Compound & Symmetry & Case & Theory & Remark & Result & expt. \\
\hline
TaMoCo6 & P4/mmm & Sc on the Ta site (Sc_Ta), 1 of 4 replaced & PET-MAD-S 1.6 (machine-learned potential) & - & substitution energy 0.48 eV & - \\
ZrTiSnSiO8 & I-4m2 & - & mBJ & doubtful & electron effective mass m* 8.75 m_e & - \\
HfZrGe2O8 & I-4 & P on the O site (P_O) (site 1 of 2), 1 of 16 replaced & revTPSS & doubtful: it includes the strain energy of another functional's geometry & substitution energy 7.14 eV & - \\
HfZr3Nb2N6 & P-6m2 & Sn on the Zr site (Sn_Zr) (site 1 of 2), x_Sn = 16.7% & AM05 & - & DOS near EF (about ±0.4 eV) 0.328 states/eV per atom & - \\
YNi2B2C & I4/mmm & (100) surface, 5.3 Å film & GGA-PBEsol & - & E_vac − EF 4.15 eV & - \\
AlGaZnO4 & Imma & Au substituting for Zn, 1 in 4 & PBE+D4 & - & total magnetization of the cell 1 Bohr magnetons; largest on-site spin moment 0.500 Bohr magnetons & - \\
LiAg2Cd (110) & Fm-3m & film thickness 7.0 Å & PBE+D3 & - & E_vac − EF 3.95 eV & - \\
Ir2SbAsS2 (001) & P2_1 & film thickness 11.8 Å & DFT-LDA & - & E_vac − E_VBM 5.18 eV & - \\
GeSnO4 & Cmmm & (010) surface, 6.6 Å film & PBE+D3(BJ) & - & electron affinity χ 6.18 eV & - \\
CaZrCo4Si4 & C2/m & - & PW91 & doubtful: it includes the strain energy of another functional's geometry & ΔHf -0.66 eV per atom & - \\
CdZnSSe & Pmm2 & Mn on the Zn site (Mn_Zn), +0.75% biaxial strain in the (100) plane ({100} in the parent tetragonal cell), 1/8 doping & r²SCAN & - & total magnetization of the cell 5 Bohr magnetons; largest on-site spin moment 4.162 Bohr magnetons & - \\
SnSSe & Imma & (110) surface, 8.0 Å film & GGA-PBEsol & - & surface energy 0.33 J/m2 & - \\
Ga2PBr & - & sheet & GGA-PBEsol & - & E_vac − EF 5.38 eV & - \\
Ga4YInAl4N10 & Pm & - & PBE0@PBE & - & calculated electronic band gap 3.03 eV & - \\
Zr3Ge3N8 & C2 & - & GGA-PBEsol & - & hole effective mass (harmonic mean over directions) 0.942 m_e & - \\
Bi2O2Se & I4/mmm & (100) surface, 7.9 Å film & GGA-PBE & - & average nearest-neighbor distance ⟨dNN⟩ 2.323 Å; separation of the film's two opposite outermost atomic planes 6.217 Å; minimum interatomic distance 2.113 Å & - \\
MgSiO3 & C2/m & neutral O monovacancy (V_O) (next to 1 Mg and 2 Si), 30 atoms per supercell & GGA-PBEsol & - & average nearest-neighbor outward relaxation at the defect site -0.035 Å; largest host-atom relaxation distance 0.097 Å & - \\
neighborite (NaMgF3) & - & (100) surface, film thickness 5.5 Å & r²SCAN & - & E_vac − E_VBM 8.22 eV & - \\
CoNi3 & I4/mmm & (100) surface, 6.9 Å film & GGA-PBEsol & - & surface energy 2.71 J/m2 & - \\
zinc-blende GaP & F-43m & (110) surface, 11.5 Å film & r²SCAN & - & surface energy 0.92 J/m2 & surface energy 1.9 J/m² (zinc-blende, (110) face) \\
WMoSe4 & Pmma & sheet, 4 monolayers & HSE & - & E_vac − E_VBM 5.27 eV & - \\
CuPt-type InGaP2 (11-20) & - & film thickness 4.0 Å & HSE06@PBE & - & calculated electronic band gap 2.53 eV & bulk Ga0.5In0.5P (CuPt-ordered, R3m): band gap 1.85 eV (298 K, ordered alloy, smallest gap observed) \\
Zr2TaC2N & I4/mmm & Sn on the Zr site (Sn_Zr), 1 of 10 replaced & GGA-PBEsol & - & substitution energy 5.61 eV & - \\
Sc3TiN4 & Pm-3m & neutral Ti-on-Sc antisite, 32-atom cell & GGA-PBE & - & average nearest-neighbor outward relaxation at the defect site -0.056 Å; largest host-atom relaxation distance 0.068 Å & - \\